At the DFT (r2SCAN) level, LaAu4Cd3 [P4/mmm] (on the lattice of LaAu4Al3) shows a D(E) averaged from about 0.2 eV below to about 0.2 eV above EF of 0.448 states/eV per atom.
Experiment gives Ta2O5 (phase not stated) a band gap of 4.0 eV (n-type). According to DFT (r2SCAN), Ta2O5 (tantalum oxide) [C2/m, no. 12] (+1.6% uniaxial strain along [001]) (remark: doubtful: it relaxed to a cell whose proportions differ from the given one's by over 8%) has a computed bandgap energy of 3.63 eV.
At the PET-OMat-S (machine-learned potential) level, V4CrMo intermetallic [Cmmm, no. 65] (remark: without LO-TO splitting) shows a highest optical phonon frequency at Γ of 293 1/cm.
According to DFT (PBEsol), Cd3Be2S3Te2 [I-4m2] has a volume per atom of 23.5 Å³ per atom.
According to HISS, HfIrAg [Cmcm] has a computed bandgap energy of 0.00 eV.
At the MVS level, AgAlSe2 (silver aluminum selenide) [P3m1, no. 156] shows a me* of 0.36 mₑ.
At the DFT (PBEsol) level, RuMo3 intermetallic [P21/m, no. 11] shows a D(E) averaged from about 0.2 eV below to about 0.2 eV above EF of 0.936 states/eV per atom.
According to DFT (r2SCAN), WNi3 [P63/mmc] (+1.2% biaxial strain in the (11-20) plane) has a volume per atom of 11.8 Å³ per atom.
According to DFT-LDA, NiAu [Pm-3m] (on the lattice of PdAu) has a D(E) averaged from about 0.2 eV below to about 0.2 eV above EF of 1.522 states/eV per atom, a mean carrier speed at the Fermi energy of 2.107 10⁵ m/s, a spin polarization near the Fermi level of -61.65 % and a largest local spin magnetic moment μ_spin of 0.335 Bohr magnetons.
According to r²SCAN+D3(BJ), TiNb3Se8 (titanium niobium selenide) [P-3m1, no. 164] has a heat of formation of -1.04 eV per atom.
According to DFT (r2SCAN), Ag4CuCl5 (silver copper chloride) [R3m, no. 160] (+1.6% biaxial strain in the (0001) plane) has a volume per atom of 24.8 Å³ per atom.
According to r²SCAN0, Cu2CdSiTe4 [Ama2] has a computed bandgap energy of 2.04 eV.
According to OFR2, Ni6SiGe [P4/mmm] has a computed bandgap energy of 0.00 eV.
According to DFT (PBEsol), TaMoCo4Al2 intermetallic [P4/mmm, no. 123] (+1.5% biaxial strain in the (001) plane) has a volume per atom of 12.7 Å³ per atom.
According to DFT (PBEsol), AgRbLi2Te2 (silver rubidium lithium telluride) [P4mm, no. 99] (remark: without LO-TO splitting) has a highest optical phonon frequency at Γ of 407 1/cm.
According to DFT (PBEsol), EuZnSbF [P4/nmm, no. 129] has a D(E) averaged from about 0.2 eV below to about 0.2 eV above EF of 2.167 states/eV per atom, a spin polarization near the Fermi level of 98.73 % and a largest local spin magnetic moment μ_spin of 6.614 Bohr magnetons.
At the DFT (r2SCAN) level, La6C2BiSb [Fm-3m] shows an incompressibility of 66 GPa.
According to DFT-LDA, Mn3In2Si (manganese indium silicide) [Cmmm, no. 65] (remark: doubtful: the cells may differ in a second way, such as a distortion that only some of them made, so their differences needn't come from the stated change) has a largest local spin magnetic moment μ_spin of 2.812 Bohr magnetons.
At the PBEsol+DMFT level, Mn3Ga intermetallic [P63/mmc, no. 194] shows a long-time d-shell moment in the paramagnet (maximum over sites) of 1.476 Bohr magnetons, a maximum instantaneous local moment of a d shell of 2.412 Bohr magnetons and an effective mass enhancement of 3.370.
At the DFT (r2SCAN) level, Cu2RhCo4Ni intermetallic [P4/mmm, no. 123] shows a lowest optical phonon frequency at Γ (imaginary shown as negative) of 116.3 1/cm.
According to hybrid DFT (HSE06), Cu4In2SnSb [Pm] has a D(E) averaged from about 0.2 eV below to about 0.2 eV above EF of 0.284 states/eV per atom.
According to DFT-LDA, TiMn2 [Fd-3m] (spins parallel) has a net spin moment of 0.01 μB per atom.
According to DFT (r2SCAN), PbGe6S2Se5 [C2/m, no. 12] has a D(E) averaged from about 0.4 eV below to about 0.4 eV above EF of 0.032 states/eV per atom.
At the DFT (PBEsol) level, MnPd8 intermetallic [I4/mmm, no. 139] (spins ferromagnetic) shows an a of 8.204 Å, a unit-cell parameter c of 3.862 Å, a D_calc of 11.58 g/cc and a mean nearest-neighbour (NN) spacing of 2.707 Å.